Simulation summary

| compound | symmetry | system | functional | result |
|---|---|---|---|---|
| Fe2 Hf1 Sn3 | Cmmm | - | PBEsol+DMFT | largest long-lived d-shell local moment in the paramagnetic state 0.564 Bohr magnetons; largest equal-time local magnetic moment of any d shell 1.839 Bohr magnetons; effective mass enhancement 1.577 |
| O8 Si1 Zr3 | I-42m | - | DFT (PBEsol) | calculated direct band gap 4.199 eV |
| KZnBi | P4/nmm | - | optB88-vdW | G_VRH 9.70 GPa; E_VRH 25.34 GPa; elastic tensor component C11 36.00 GPa; elastic tensor component C12 18.16 GPa; elastic tensor component C13 14.17 GPa; elastic tensor component C33 32.07 GPa |
| Bi1 Cu1 Fe1 | P4/nmm | - | r2SCAN meta-GGA | mean atomic volume 17.6 Å^3/atom |
| Y4AuAsSe2 | P2/m | +1.6% uniaxial strain along [010], other dimensions held | r2SCAN meta-GGA | electronic DOS in a window of about ±0.2 eV centered on the Fermi energy 0.555 states/eV per atom; E_strain 2.455 meV atom⁻¹; uniaxial stress σ (positive in tension) 1.993 GPa |
| TiMnTe4 | P-3m1 | +3% biaxial strain in the (0001) plane | r2SCAN+rVV10 | electronic DOS in a window of about ±0.2 eV centered on the Fermi energy 0.517 states/eV per atom; spin polarization near the Fermi level 59.89 %; highest spin moment of any atom 3.631 Bohr magnetons; E_strain 11.11 meV atom⁻¹; average of the two in-plane principal stresses (tension taken as positive) 2.053 GPa |
| Al1 Cu3 Pt4 | I4/mmm | - | AM05 | electronic DOS in a window of about ±0.2 eV centered on the Fermi energy 0.393 states/eV per atom |
| Au3 Ta1 | P-6m2 | - | DFT-LDA | electronic DOS in a window of about ±0.2 eV centered on the Fermi energy 0.447 states/eV per atom; mean magnitude of the group velocity on the Fermi surface 6.204 10⁵ m/s |